Computed values

We ran DFT-r2SCAN on Co1 S4 V2 (space group C2/m) and found that its net magnetic moment μ is 0.14 μB per atom.

When PrSbTe (space group P4/nmm) is calculated with DFT-r2SCAN (remark: 4f moments left out), the net magnetic moment μ is 0.00 μB per atom.

We ran DFT-r2SCAN on Au17 Ba2 (space group R-3m) and found that its net magnetic moment μ is 0.00 μB per atom.

We ran r2SCAN+rVV10 on Pd3Pb2S2 (space group R-3m) and found that its net magnetic moment μ is 0.00 μB per atom.

When NaSn4Se8 (space group R-3m) is calculated with r2SCAN+rVV10, the net magnetic moment μ is 0.00 μB per atom.

When La3Pd4 (space group R-3) is calculated with DFT-r2SCAN, the net magnetic moment μ is 0.00 μB per atom.

We ran r2SCAN+U on Ni1 O12 P3 Ti2 (space group R-3c) (remark: the magnetic order is undecided) and found that its net magnetic moment μ is 0.17 μB per atom.

When Ga2 O7 Ti2 (space group P2$_{1}$/c) is calculated with DFT-r2SCAN, the net magnetic moment μ is 0.00 μB per atom.

We ran DFT-r2SCAN on Ni3 Sn1 (space group Pmmn) and found that its net magnetic moment μ is 0.00 μB per atom.

When Ag1 Al1 Cd1 Te3 (space group I-42d) is calculated with r2SCAN+rVV10, the net magnetic moment μ is 0.00 μB per atom.

We ran DFT-HSE06 on Mg2 Te3 Zn1 (space group Cc) and found that its net magnetic moment μ is 0.00 μB per atom.

We ran DFT-r2SCAN on F2 V1 (space group P4$_{2}$/mnm) and found that its net magnetic moment μ is 0.00 μB per atom.

When Al1 N1 Sc3 (space group Pm-3m) is calculated with DFT-r2SCAN, the net magnetic moment μ is 0.00 μB per atom.

When Ag3 Nb7 O19 (space group P6$_{3}$/m) is calculated with r2SCAN+rVV10, the net magnetic moment μ is 0.00 μB per atom.

When α-PbO2-type CaCl$_{2}$ is calculated with DFT-r2SCAN, the net magnetic moment μ is 0.00 μB per atom.

We ran DFT-HSE06 on half-Heusler LiAlSi and found that its net magnetic moment μ is 0.00 μB per atom.

When Mg6WN8Se (space group Pm) is calculated with DFT-r2SCAN, the net magnetic moment μ is 0.00 μB per atom.

We ran r2SCAN+U on Bi1 Fe1 O6 Sr1 Ti1 (space group R3) and found that its net magnetic moment μ is 0.00 μB per atom.

We ran rev-vdW-DF2 on Hg1 Rh2 Th2 (space group P4/mbm) and found that its net magnetic moment μ is 0.00 μB per atom.

We ran r2SCAN+rVV10 on RuSb (space group Pnma) and found that its net magnetic moment μ is 0.00 μB per atom.

We ran DFT-r2SCAN on D022 NbPd$_{3}$ (space group I4/mmm) and found that its net magnetic moment μ is 0.00 μB per atom.

We ran r2SCAN+rVV10 on Ba1 Ce1 O8 P2 (space group C2/m) and found that its net magnetic moment μ is 0.00 μB per atom.

We ran DFT-HSE06 on CdNb2O6 (space group Pbcn) and found that its net magnetic moment μ is 0.00 μB per atom.

We ran r2SCAN+rVV10 on Al4 S2 Se3 (space group C2/m) and found that its net magnetic moment μ is 0.00 μB per atom.

When Ca1 Ir1 Sn1 (space group Pnma) is calculated with DFT-r2SCAN, the net magnetic moment μ is 0.00 μB per atom.

When Ge1 O7 V2 (space group Pa-3) is calculated with DFT-r2SCAN, the net magnetic moment μ is 0.00 μB per atom.

When RbNa2YI6 (space group C2) is calculated with r2SCAN+rVV10, the net magnetic moment μ is 0.00 μB per atom.

When Ba2 Cu1 Lu1 O4 (space group P4/mmm) is calculated with DFT-r2SCAN, the net magnetic moment μ is 0.00 μB per atom.

When Ni2 Pd1 Zr2 (space group Immm) is calculated with DFT-r2SCAN, the net magnetic moment μ is 0.00 μB per atom.

We ran r2SCAN+rVV10 on Br2 Co2 Se1 Te1 (space group Pmm2) and found that its net magnetic moment μ is 0.00 μB per atom.

When Cu1 Pt3 Zn4 (space group I4/mmm) is calculated with DFT-r2SCAN, the net magnetic moment μ is 0.00 μB per atom.

When Cu1 O1 Se1 Y1 (space group P4/nmm) is calculated with DFT-r2SCAN, the net magnetic moment μ is 0.00 μB per atom.